Simulation summary

crystal & system & theory & remark & oxygen-17 quadrupolar coupling C_Q [MHz] \\
\hline
non-crystalline InGaZnO4 & O atom (bonded to 3 In and 1 Zn at 2.13 to 2.18 Å), pristine, quenched model 1 & HSE06 on r²SCAN geometries & such values missed their lab check; a learned potential made the glass & 2.70 \\